Calculated properties

CHGNet 0.3.0 (machine-learned potential) predicts that Sr2CoReO6(010) (#14) (thickness t = 8.3 Å) (remark: not the ground state) has an E_surf of 0.7 J/m^2.
vdW-DF2 gives the (100) surface of SrAu2SnS4 (I222) (16.2 Å film) (remark: doubtful: it includes the strain energy of another functional's geometry) an E_surf of 0.5 J/m^2.
MACE-MPA-0 (machine-learned potential) gives Au2Cu(010) (#62) (thickness t = 4.0 Å) an E_surf of 0.9 J/m^2.
SG4 predicts that CdSnGe2O6(001) (#15) (thickness t = 5.3 Å) (remark: doubtful: it includes the strain energy of another functional's geometry) has an E_surf of 0.3 J/m^2.
HSE06 gives the (11-20) surface of NaBeP (P-6m2) (9.1 Å film) an E_surf of 1.0 J/m^2.
r2SCAN+D3(BJ)-ATM+SOC predicts that Ba2AuP(110) (#225) (thickness t = 11.0 Å) has an E_surf of 0.7 J/m^2.
r2SCAN predicts that the (010) surface of K2HgCl4 (C2/m) (10.4 Å film) has an E_surf of 0.1 J/m^2.
PBEsol gives KRhTe2(11-20) (#160) (thickness t = 6.1 Å) an E_surf of 0.6 J/m^2.
HSE06 predicts that MgCdS2(11-20) (#160) (thickness t = 10.2 Å) has an E_surf of 0.5 J/m^2.
LDA predicts that Ag2GaS3(010) (#9) (thickness t = 17.9 Å) (remark: doubtful: it includes the strain energy of another functional's geometry) has an E_surf of 0.6 J/m^2.
HSE12s+SOC gives ZnBi2O4(010) (#12) (thickness t = 3.4 Å) (remark: doubtful: it includes the strain energy of another functional's geometry) an E_surf of 0.3 J/m^2.
LDA predicts that Sc5NiAg4(110) (#123) (thickness t = 6.9 Å) (remark: doubtful: it includes the strain energy of another functional's geometry) has an E_surf of 1.5 J/m^2.
LDA gives Mg2AuGaSe4(100) (#121) (thickness t = 8.9 Å) (remark: doubtful: it includes the strain energy of another functional's geometry) an E_surf of 0.8 J/m^2.
r2SCAN gives Ti2Ni2Ga(101) (#127) (thickness t = 9.6 Å) an E_surf of 2.1 J/m^2.
PBEsol predicts that AlTiTaO6(100) (#102) (thickness t = 4.6 Å) has an E_surf of 1.1 J/m^2.
r2SCAN predicts that CaCo2B2N(100) (#139) (thickness t = 6.9 Å) has an E_surf of 2.1 J/m^2.
r2SCAN gives the (11-20) surface of HfTaNb (P3m1) (4.7 Å film) an E_surf of 2.1 J/m^2.
r2SCAN gives CaAuSb(10-10) (#186) (thickness t = 16.1 Å) an E_surf of 0.8 J/m^2.
PET-OMat-S (machine-learned potential) predicts that Pt5Cu(110) (#12) (thickness t = 10.7 Å) has an E_surf of 1.8 J/m^2.
r2SCAN gives Pt6Cu5Sb(001) (#71) (thickness t = 11.9 Å) an E_surf of 2.1 J/m^2.
BLYP predicts that SrPt2In2(110) (#12) (thickness t = 12.1 Å) (remark: doubtful: it includes the strain energy of another functional's geometry) has an E_surf of 0.5 J/m^2.
GAM predicts that the (010) surface of BaMg2S3 (Immm) (10.3 Å film) (remark: doubtful: it includes the strain energy of another functional's geometry) has an E_surf of 0.4 J/m^2.
r2SCAN predicts that Al2NP(010) (#8) (thickness t = 5.2 Å) has an E_surf of 1.2 J/m^2.
PET-OMAD-S (machine-learned potential) gives Ta5Nb3(110) (#123) (thickness t = 9.3 Å) an E_surf of 2.3 J/m^2.
LDA gives the (001) surface of La4Zn2O (I4/mmm) (21.8 Å film) (remark: doubtful: it includes the strain energy of another functional's geometry) an E_surf of 0.8 J/m^2.
r2SCAN+D3(BJ) gives ScSbO4(001) (#14) (thickness t = 10.5 Å) an E_surf of 1.7 J/m^2.
PET-OMat-S (machine-learned potential) predicts that Ni3Sn-type Ti3In(10-10) (thickness t = 15.2 Å) has an E_surf of 1.5 J/m^2.
PBEsol predicts that Ti2WMoC4(010) (#12) (thickness t = 4.6 Å) has an E_surf of 3.4 J/m^2.
PBEsol gives FeCo4Ga5(101) (#123) (thickness t = 11.1 Å) an E_surf of 2.5 J/m^2.
r2SCAN+SOC predicts that the (101) surface of ScSnTe (P4/nmm) (11.1 Å film) has an E_surf of 0.6 J/m^2.
HSE06 gives Pt5Zn4Ga(101) (#123) (thickness t = 5.6 Å) (remark: doubtful: it includes the strain energy of another functional's geometry) an E_surf of 1.6 J/m^2.
MEAM (force field) predicts that cubic Pt3Al(311) (thickness t = 4.7 Å) has an E_surf of 2.3 J/m^2.